Relaxed structures from a DFT study of CHN(CH)CH2CH2N adsorbed on Co/Si-terminated CoSi2(110)

They can include metastable forms and reference structures, such as a clean host or a free molecule. Learned potentials proposed many of the starting structures, and made any amorphous part.

A slab (C4Co30H6N2Si60), relaxed in rev-vdW-DF2 with the first 54 atoms held:
102
Lattice="11.3475 0 0 -3.7825 10.6985 0 0 0 25" pbc="T T F"
Co 0 0 6
Si 6.935 0.446 6
Si 9.456 1.337 6
Co 5.043 1.783 6
Si 0.63 2.229 6
Si 3.152 3.12 6
Co -1.261 3.566 6
Si 5.674 4.012 6
Si 8.195 4.904 6
Co 3.783 5.349 6
Si -0.63 5.795 6
Si 1.891 6.687 6
Co -2.522 7.132 6
Si 4.413 7.578 6
Si 6.935 8.47 6
Co 2.522 8.915 6
Si -1.891 9.361 6
Si 0.63 10.253 6
Si 1.261 0.446 7.891
Co 8.195 0.892 7.891
Si 3.783 1.337 7.891
Si 6.304 2.229 7.891
Co 1.891 2.675 7.891
Si 8.826 3.12 7.891
Si 0 4.012 7.891
Co 6.935 4.458 7.891
Si 2.522 4.904 7.891
Si 5.043 5.795 7.891
Co 0.63 6.241 7.891
Si 7.565 6.687 7.891
Si -1.261 7.578 7.891
Co 5.674 8.024 7.891
Si 1.261 8.47 7.891
Si 3.782 9.361 7.891
Co -0.63 9.807 7.891
Si 6.304 10.253 7.891
Co 0 0 9.783
Si 6.935 0.446 9.783
Si 9.456 1.337 9.783
Co 5.043 1.783 9.783
Si 0.63 2.229 9.783
Si 3.152 3.12 9.783
Co -1.261 3.566 9.783
Si 5.674 4.012 9.783
Si 8.195 4.904 9.783
Co 3.783 5.349 9.783
Si -0.63 5.795 9.783
Si 1.891 6.687 9.783
Co -2.522 7.132 9.783
Si 4.413 7.578 9.783
Si 6.935 8.47 9.783
Co 2.522 8.915 9.783
Si -1.891 9.361 9.783
Si 0.63 10.253 9.783
Co 8.205 0.897 11.614
Co 1.893 2.66 11.647
Co 6.972 4.457 11.639
Co 5.633 7.982 11.641
Si 1.233 0.429 11.703
Si 3.808 1.344 11.706
Si 6.318 2.237 11.672
Si 8.866 3.113 11.717
Si 0 4.005 11.71
Si 2.531 4.887 11.711
Si 5.032 5.74 11.712
Co 0.634 6.238 11.735
Si 7.553 6.683 11.661
Si -1.27 7.607 11.66
Si 1.255 8.498 11.664
Si 3.786 9.368 11.668
Co -0.633 9.828 11.665
Si 6.284 10.227 11.658
Si 6.991 0.459 13.539
Co 5.139 1.808 13.55
Si 0.655 2.133 13.524
Si 3.159 3.006 13.544
Co 8.778 7.135 13.501
Si 4.384 7.526 13.537
Si 6.885 8.423 13.528
Co 2.559 8.948 13.512
Si -1.958 9.345 13.494
Si 0.693 10.283 13.502
Co 7.463 10.626 13.537
Si 9.416 1.311 13.563
Co -1.202 3.483 13.622
Si 5.762 4.027 13.571
Si 8.22 4.883 13.554
Co 3.802 5.218 13.626
Si -0.699 5.849 13.561
Si 1.914 6.766 13.557
N 1.949 2.419 14.673
C -0.154 4.8 14.996
C 2.16 5.61 14.989
N 1.135 4.827 15.506
H -0.88 4.518 15.776
H 2.892 5.861 15.773
C 1.893 2.507 16.113
H 1.182 1.755 16.494
H 2.882 2.267 16.536
C 1.455 3.931 16.615
H 2.263 4.394 17.199
H 0.565 3.851 17.257

A slab (C4Co30H6N2Si60), relaxed in rev-vdW-DF2 with the first 54 atoms held:
102
Lattice="11.3475 0 0 -3.7825 10.6985 0 0 0 25" pbc="T T F"
Co 0 0 6
Si 6.935 0.446 6
Si 9.456 1.337 6
Co 5.043 1.783 6
Si 0.63 2.229 6
Si 3.152 3.12 6
Co -1.261 3.566 6
Si 5.674 4.012 6
Si 8.195 4.904 6
Co 3.783 5.349 6
Si -0.63 5.795 6
Si 1.891 6.687 6
Co -2.522 7.132 6
Si 4.413 7.578 6
Si 6.935 8.47 6
Co 2.522 8.915 6
Si -1.891 9.361 6
Si 0.63 10.253 6
Si 1.261 0.446 7.891
Co 8.195 0.892 7.891
Si 3.783 1.337 7.891
Si 6.304 2.229 7.891
Co 1.891 2.675 7.891
Si 8.826 3.12 7.891
Si 0 4.012 7.891
Co 6.935 4.458 7.891
Si 2.522 4.904 7.891
Si 5.043 5.795 7.891
Co 0.63 6.241 7.891
Si 7.565 6.687 7.891
Si -1.261 7.578 7.891
Co 5.674 8.024 7.891
Si 1.261 8.47 7.891
Si 3.782 9.361 7.891
Co -0.63 9.807 7.891
Si 6.304 10.253 7.891
Co 0 0 9.783
Si 6.935 0.446 9.783
Si 9.456 1.337 9.783
Co 5.043 1.783 9.783
Si 0.63 2.229 9.783
Si 3.152 3.12 9.783
Co -1.261 3.566 9.783
Si 5.674 4.012 9.783
Si 8.195 4.904 9.783
Co 3.783 5.349 9.783
Si -0.63 5.795 9.783
Si 1.891 6.687 9.783
Co -2.522 7.132 9.783
Si 4.413 7.578 9.783
Si 6.935 8.47 9.783
Co 2.522 8.915 9.783
Si -1.891 9.361 9.783
Si 0.63 10.253 9.783
Co 8.222 0.926 11.614
Co 1.915 2.674 11.635
Co 0.669 6.255 11.621
Co -0.68 9.748 11.611
Si 1.265 0.442 11.678
Si 3.762 1.278 11.665
Si 6.294 2.178 11.702
Si 8.861 3.137 11.714
Si 0.024 4.028 11.685
Co 6.914 4.42 11.655
Si 2.543 4.899 11.705
Si 5.035 5.786 11.709
Si 7.552 6.655 11.7
Si -1.289 7.509 11.722
Co 5.652 8.024 11.738
Si 1.245 8.486 11.678
Si 3.768 9.419 11.669
Si 6.298 10.284 11.665
Co 0.016 0.024 13.506
Co 5.028 1.486 13.525
Si 0.672 2.253 13.542
Si 5.613 3.834 13.509
Si 6.959 8.524 13.542
Co 2.417 9.104 13.535
Si 7.134 0.515 13.592
Si 9.492 1.381 13.556
Si 3.201 3.014 13.596
Co -1.181 3.642 13.57
Si 8.116 4.736 13.584
Co 3.806 5.281 13.586
Si -0.477 5.842 13.59
Si 1.883 6.764 13.556
Co 8.829 6.928 13.626
Si 4.271 7.678 13.554
Si -1.937 9.278 13.558
Si 0.332 10.086 13.671
N 6.88 4.143 14.683
C 4.822 6.619 14.982
C 7.169 7.348 14.966
N 6.118 6.602 15.482
H 7.918 7.56 15.746
H 4.097 6.356 15.768
C 6.779 4.252 16.119
H 6.012 3.547 16.48
H 7.736 3.958 16.582
C 6.41 5.703 16.599
H 7.245 6.139 17.166
H 5.527 5.672 17.254

A slab (C4Co30H6N2Si60), relaxed in rev-vdW-DF2 with the first 54 atoms held:
102
Lattice="11.3475 0 0 -3.7825 10.6985 0 0 0 25" pbc="T T F"
Co 0 0 6
Si 6.935 0.446 6
Si 9.456 1.337 6
Co 5.043 1.783 6
Si 0.63 2.229 6
Si 3.152 3.12 6
Co -1.261 3.566 6
Si 5.674 4.012 6
Si 8.195 4.904 6
Co 3.783 5.349 6
Si -0.63 5.795 6
Si 1.891 6.687 6
Co -2.522 7.132 6
Si 4.413 7.578 6
Si 6.935 8.47 6
Co 2.522 8.915 6
Si -1.891 9.361 6
Si 0.63 10.253 6
Si 1.261 0.446 7.891
Co 8.195 0.892 7.891
Si 3.783 1.337 7.891
Si 6.304 2.229 7.891
Co 1.891 2.675 7.891
Si 8.826 3.12 7.891
Si 0 4.012 7.891
Co 6.935 4.458 7.891
Si 2.522 4.904 7.891
Si 5.043 5.795 7.891
Co 0.63 6.241 7.891
Si 7.565 6.687 7.891
Si -1.261 7.578 7.891
Co 5.674 8.024 7.891
Si 1.261 8.47 7.891
Si 3.782 9.361 7.891
Co -0.63 9.807 7.891
Si 6.304 10.253 7.891
Co 0 0 9.783
Si 6.935 0.446 9.783
Si 9.456 1.337 9.783
Co 5.043 1.783 9.783
Si 0.63 2.229 9.783
Si 3.152 3.12 9.783
Co -1.261 3.566 9.783
Si 5.674 4.012 9.783
Si 8.195 4.904 9.783
Co 3.783 5.349 9.783
Si -0.63 5.795 9.783
Si 1.891 6.687 9.783
Co -2.522 7.132 9.783
Si 4.413 7.578 9.783
Si 6.935 8.47 9.783
Co 2.522 8.915 9.783
Si -1.891 9.361 9.783
Si 0.63 10.253 9.783
Co 8.202 0.923 11.631
Co 6.939 4.449 11.647
Si 5.072 5.803 11.637
Co 5.665 8.02 11.638
Co -0.63 9.799 11.632
Si 1.262 0.428 11.692
Si 3.771 1.341 11.716
Si 6.292 2.236 11.692
Co 1.88 2.668 11.659
Si 8.856 3.139 11.72
Si -0.008 4.026 11.734
Si 2.53 4.895 11.718
Co 0.634 6.247 11.665
Si 7.572 6.682 11.685
Si -1.263 7.572 11.701
Si 1.272 8.489 11.707
Si 3.795 9.386 11.663
Si 6.287 10.251 11.656
Si 0.581 2.128 13.498
Si 8.185 4.889 13.539
Co 3.91 5.432 13.497
Si 1.978 6.748 13.474
Si 6.922 8.421 13.541
Co 2.589 9.033 13.529
Si -1.91 9.339 13.518
Si 0.615 10.273 13.521
Co 7.504 10.628 13.506
Si 6.981 0.531 13.557
Si 9.443 1.329 13.571
Co 5.051 1.798 13.552
Si 3.142 3.227 13.58
Si 5.69 3.999 13.572
Si -0.549 5.872 13.615
Co 8.805 7.096 13.554
Si 4.424 7.653 13.616
Co -1.236 3.572 13.677
N 0.786 6.368 14.704
C 1.704 2.798 14.902
C -0.361 3.975 15.264
H 2.133 2.054 15.596
N 0.916 3.773 15.626
H -0.88 4.615 15.998
C 1.026 6.2 16.13
H 2.647 4.737 16.253
C 1.569 4.787 16.477
H 1.771 6.941 16.469
H 0.098 6.405 16.688
H 1.426 4.564 17.548
